Within DFT (r2SCAN), Hf<sub>2</sub>TiPd<sub>2</sub>Al<sub>5</sub> (P4/mbm) is found to have an electrons per atom (filled shells, Al 3p) of 2.3 and a band centre from the Fermi level (filled shells, Al 3p) of -3.65 eV.

Rb<sub>4</sub>IrSbCl<sub>12</sub> (P4/mmm) was studied in r²SCAN+rVV10, where its electrons per atom (filled shells, Rb 4p) equals 6.0, its band centre from the Fermi level (filled shells, Rb 4p) equals -10.10 eV, its electrons per atom (filled shells, Ir 5d) equals 7.3, its band centre from the Fermi level (filled shells, Ir 5d) equals -2.35 eV, its electrons per atom (filled shells, Sb 5s) equals 1.0 and its band centre from the Fermi level (filled shells, Sb 5s) equals -9.95 eV.